Computed values

Formula & Symmetry & Method & Result \\
\hline
Sn$_{5}$GeSb$_{4}$ & #139 & r2SCAN+rVV10 & mean Bader basin volume (Sn) 25.3 Å³; mean Bader basin volume (Ge) 25.4 Å³; mean Bader basin volume (Sb) 30.8 Å³ \\
Ba$_{3}$Ir$_{4}$Sn$_{4}$ & #217 & r2SCAN meta-GGA & mean Bader basin volume (Ba) 26.8 Å³; mean Bader basin volume (Ir) 24.5 Å³; mean Bader basin volume (Sn) 25.5 Å³ \\
Sr(BF$_{4}$)$_{2}$ & #12 & r2SCAN meta-GGA & mean Bader basin volume (Sr) 16.9 Å³; mean Bader basin volume (B) 1.0 Å³; mean Bader basin volume (F) 13.7 Å³ \\
Pt$_{2}$PdIn & #11 & r2SCAN meta-GGA & mean Bader basin volume (Pt) 17.7 Å³; mean Bader basin volume (Pd) 15.7 Å³; mean Bader basin volume (In) 13.8 Å³ \\
Hf2TiN2 & Pnma & r2SCAN meta-GGA & mean Bader basin volume (Hf) 14.3 Å³; mean Bader basin volume (Ti) 12.6 Å³; mean Bader basin volume (N) 11.9 Å³ \\
BaSrGeO4 & P21/m & r2SCAN meta-GGA & mean Bader basin volume (Ba) 25.2 Å³; mean Bader basin volume (Sr) 16.9 Å³; mean Bader basin volume (Ge) 7.8 Å³; mean Bader basin volume (O) 17.2 Å³ \\
Ca$_{2}$Pd$_{6}$Te & #12 & r2SCAN meta-GGA & mean Bader basin volume (Ca) 13.6 Å³; mean Bader basin volume (Pd) 20.5 Å³; mean Bader basin volume (Te) 22.8 Å³ \\
MgCd(NO$_{2}$)$_{4}$·2H$_{2}$O & #15 & r2SCAN meta-GGA & mean Bader basin volume (Mg) 4.8 Å³; mean Bader basin volume (Cd) 16.2 Å³; mean Bader basin volume (N) 12.5 Å³; mean Bader basin volume (H) 1.8 Å³; mean Bader basin volume (O) 15.5 Å³ \\
Y$_{5}$Sb$_{4}$Te & #87 & r2SCAN+rVV10 & mean Bader basin volume (Y) 16.9 Å³; mean Bader basin volume (Sb) 42.2 Å³; mean Bader basin volume (Te) 41.0 Å³ \\
Ba2Co(PO4)2 & P21/c & r2SCAN+U & mean Bader basin volume (Ba) 25.0 Å³; mean Bader basin volume (Co) 9.6 Å³; mean Bader basin volume (P) 2.8 Å³; mean Bader basin volume (O) 15.7 Å³ \\
Nb$_{2}$S$_{3}$ & #12 & r2SCAN meta-GGA & mean Bader basin volume (Nb) 13.1 Å³; mean Bader basin volume (S) 21.4 Å³ \\
Mg$_{2}$Ag$_{7}$ & #63 & r2SCAN meta-GGA & mean Bader basin volume (Mg) 6.3 Å³; mean Bader basin volume (Ag) 20.7 Å³ \\
Ba$_{3}$SrAg & #11 & r2SCAN meta-GGA & mean Bader basin volume (Ba) 49.5 Å³; mean Bader basin volume (Sr) 62.6 Å³; mean Bader basin volume (Ag) 56.7 Å³ \\
K$_{3}$Bi$_{3}$ZrS$_{8}$ & #166 & r2SCAN+rVV10 & mean Bader basin volume (K) 21.3 Å³; mean Bader basin volume (Bi) 21.9 Å³; mean Bader basin volume (Zr) 12.8 Å³; mean Bader basin volume (S) 32.3 Å³ \\
Sc$_{2}$Ag$_{8}$Zn & #12 & r2SCAN meta-GGA & mean Bader basin volume (Sc) 11.4 Å³; mean Bader basin volume (Ag) 19.7 Å³; mean Bader basin volume (Zn) 15.2 Å³ \\
Te$_{2}$Se & #194 & r2SCAN+rVV10 & mean Bader basin volume (Te) 28.5 Å³; mean Bader basin volume (Se) 28.3 Å³ \\
CeNiSb2 & P21/m & r2SCAN meta-GGA & mean Bader basin volume (Ce) 21.4 Å³; mean Bader basin volume (Ni) 14.3 Å³; mean Bader basin volume (Sb) 29.5 Å³ \\
WMoSe$_{2}$S$_{2}$ & #187 & r2SCAN+rVV10 & mean Bader basin volume (W) 13.9 Å³; mean Bader basin volume (Mo) 12.7 Å³; mean Bader basin volume (Se) 23.1 Å³; mean Bader basin volume (S) 21.6 Å³ \\
C$_{24}$H$_{18}$Cl$_{2}$N$_{4}$O$_{2}$ & #2 & r2SCAN+rVV10 & mean Bader basin volume (C) 9.6 Å³; mean Bader basin volume (H) 5.0 Å³; mean Bader basin volume (O) 18.3 Å³; mean Bader basin volume (N) 14.5 Å³; mean Bader basin volume (Cl) 35.8 Å³ \\
RbAsH$_{2}$ & #59 & r2SCAN meta-GGA & mean Bader basin volume (Rb) 31.4 Å³; mean Bader basin volume (As) 43.1 Å³; mean Bader basin volume (H) 11.1 Å³ \\
Ag$_{4}$In & #43 & r2SCAN meta-GGA & mean Bader basin volume (Ag) 18.2 Å³; mean Bader basin volume (In) 18.6 Å³ \\
Ca$_{2}$MnRhO$_{6}$ & #11 & r2SCAN+U & mean Bader basin volume (Ca) 10.9 Å³; mean Bader basin volume (Mn) 6.8 Å³; mean Bader basin volume (Rh) 10.6 Å³; mean Bader basin volume (O) 11.6 Å³ \\
NbS$_{2}$ & #1 & r2SCAN+rVV10 & mean Bader basin volume (Nb) 12.3 Å³; mean Bader basin volume (S) 23.6 Å³ \\
Li$_{2}$NpPuN$_{4}$ & #119 & r2SCAN meta-GGA & mean Bader basin volume (Li) 3.5 Å³; mean Bader basin volume (Np) 15.2 Å³; mean Bader basin volume (Pu) 17.0 Å³; mean Bader basin volume (N) 16.2 Å³ \\
ErPdZn & #189 & r2SCAN meta-GGA & mean Bader basin volume (Er) 15.9 Å³; mean Bader basin volume (Pd) 23.6 Å³; mean Bader basin volume (Zn) 17.2 Å³ \\
AgTeO3 & P21/m & r2SCAN meta-GGA & mean Bader basin volume (Ag) 19.0 Å³; mean Bader basin volume (Te) 11.8 Å³; mean Bader basin volume (O) 12.8 Å³ \\
Y$_{3}$Mg$_{2}$Au$_{4}$ & #38 & r2SCAN meta-GGA & mean Bader basin volume (Y) 16.2 Å³; mean Bader basin volume (Mg) 7.4 Å³; mean Bader basin volume (Au) 33.9 Å³ \\
HfFe$_{4}$Au & #216 & r2SCAN meta-GGA & mean Bader basin volume (Hf) 13.2 Å³; mean Bader basin volume (Fe) 12.5 Å³; mean Bader basin volume (Au) 20.4 Å³ \\
Sr$_{2}$Ir$_{4}$Ga$_{3}$Ge & #115 & r2SCAN meta-GGA & mean Bader basin volume (Sr) 17.2 Å³; mean Bader basin volume (Ir) 24.5 Å³; mean Bader basin volume (Ga) 13.9 Å³; mean Bader basin volume (Ge) 16.1 Å³ \\
MgCdTe2 & R3m & r2SCAN+rVV10 & mean Bader basin volume (Mg) 7.6 Å³; mean Bader basin volume (Cd) 24.4 Å³; mean Bader basin volume (Te) 51.9 Å³ \\
Sr$_{4}$GeS$_{5}$ & #79 & r2SCAN+rVV10 & mean Bader basin volume (Sr) 18.7 Å³; mean Bader basin volume (Ge) 20.5 Å³; mean Bader basin volume (S) 33.4 Å³ \\
ScMnNiGe2 & I-4m2 & r2SCAN meta-GGA & mean Bader basin volume (Sc) 11.9 Å³; mean Bader basin volume (Mn) 12.4 Å³; mean Bader basin volume (Ni) 14.4 Å³; mean Bader basin volume (Ge) 20.1 Å³ \\